Calculated properties

Within r2SCAN+rVV10, Pnma SrHfO3(010) on Pnma SrSnO3(010) is found to have an ideal work of separation of 3.17 J m⁻², a shortest nearest-neighbor distance across the interface of 2.05 angstrom and a dipole potential step across the interface of -1.91 eV.

Within r2SCAN+rVV10, Pnma TaVO5(010) on R3m InSe(0001) is found to have an ideal work of separation of 0.182 J m⁻², a shortest nearest-neighbor distance across the interface of 3.10 angstrom and a dipole potential step across the interface of 0.513 eV.